First-principles data

* Li3Ti2V2O8 (C2/m): r²SCAN largest atomic moment 1.66 μB, magnetisation 0.00 T, lead of parallel spins over the best other order -43 meV per magnetic atom
* TiNbSi (P-62m): r²SCAN density 5.75 g/cm³, cohesive energy 5.83 eV/atom, states at Fermi level 0.867 per eV per atom
* cubic perovskite strontium manganite: r2SCAN+U+rVV10 fit to orders, mean field mean-field Néel temperature by the fit to orders 255 K
* Na2PdS2 (Immm): HSEsol calculated band gap 1.61 eV
* HfTi2Cr3Ge3 (P21/c): r²SCAN volume 15.7 Å³/atom
* CsFe2F6 (Imma): r2SCAN+U density 4.11 g/cm³, energy above competing phases -18 meV/atom
* GdTe2O5Cl (Cmcm): r2SCAN+rVV10 volume 18.6 Å³/atom
* NaAlSiC2 (P3m1): HSE net moment 0.00 μB/atom